First-principles data

When Na3SbSe3 [P213] (300 K) is calculated with r²SCAN+rVV10, the phonon frequency below which 50% of the heat is carried for a grain size of 100 nm is 29 cm⁻¹ and the phonon frequency below which 90% of the heat is carried for a grain size of 100 nm is 62 cm⁻¹.
When Ba2MgSnS5 [Cmc21] (at 300 K) is calculated with r²SCAN+rVV10, the phonon frequency below which 50% of the heat is carried for a grain size of 100 nm is 51 cm⁻¹ and the phonon frequency below which 90% of the heat is carried for a grain size of 100 nm is 165 cm⁻¹.